DFT results

Task: estimate the r2SCAN meta-GGA result for orthorhombic AgInSbS$_{4}$ (space group Imma).
Answer: volume 23.2 A^3/atom

Task: estimate the DFT-LDA result for tetragonal TaMoC$_{2}$ (space group P4/mmm).
Answer: volume 10.4 A^3/atom

Q: What does DFT (PBEsol) give for CaRh2GeP (space group I4mm)?
A: The volume is 16.4 A^3/atom.

Task: estimate the DFT (PBEsol) result for NbW2Pt2Si6 (space group Cm).
Answer: volume 14.3 A^3/atom